{"formula": "Zr6AlSiC4", "sg": "P-6m2", "xc": "PET-MAD-S 1.6 (machine-learned potential)", "shear modulus (Hill average) [GPa]": 99.65, "Young's modulus (Hill average) [GPa]": 244.6, "elastic constant C11 [GPa]": 288.2, "elastic constant C12 [GPa]": 90.58, "elastic constant C13 [GPa]": 88.67, "elastic constant C33 [GPa]": 237.8}
{"formula": "MgTiO3", "sg": "R3m", "xc": "rigid-ion Morse (force field)", "remark": "doubtful: the cell is unstable against strain in DFT", "shear modulus (Hill average) [GPa]": 31.20, "Young's modulus (Hill average) [GPa]": 87.14, "Poisson's ratio (Hill average)": 0.397}
{"formula": "rhombohedral ordered In0.25Sc0.25Al0.5N", "sg": "R-3m", "xc": "PET-OMat-S (machine-learned potential)", "shear modulus (Hill average) [GPa]": 135.3, "Young's modulus (Hill average) [GPa]": 332.1, "elastic constant C11 [GPa]": 417.7, "elastic constant C12 [GPa]": 125.0, "elastic constant C13 [GPa]": 73.76, "elastic constant C33 [GPa]": 446.4}
{"formula": "rhombohedral ordered In1.5Ga0.5S3", "sg": "R3", "xc": "MACE-MPA-0 (machine-learned potential)", "shear modulus (Hill average) [GPa]": 21.19, "Young's modulus (Hill average) [GPa]": 58.19, "elastic constant C11 [GPa]": 118.5, "elastic constant C12 [GPa]": 73.94, "elastic constant C13 [GPa]": 48.57, "elastic constant C33 [GPa]": 114.2}